Simulation summary

TiIrCo4 (#216), -1.2% [001] uniaxial strain / MS-B86bl (remark: doubtful) / magnetic moment 1.03 μB per atom
Fe4IrGa5 (#123) / OFR2 / magnetic moment 0.25 μB per atom
Mn3Pt (#221), 120-degree spin ordering / DFT-PBEsol / magnetic moment 0.00 μB per atom
MgMnSe2 (#123), at a pressure of 10 GPa / DFT-r2SCAN (remark: not the ground state) / magnetic moment 1.23 μB per atom
HgMn6Se7 (#119) / LAK / magnetic moment 2.14 μB per atom
Hf3MoSe6 (#148) / DFT-PBEsol / magnetic moment 0.04 μB per atom
Ni4CoSn (#12) / DFT-r2SCAN / magnetic moment 0.51 μB per atom
Co3Pd (#59) / DFT-PBEsol / magnetic moment 1.38 μB per atom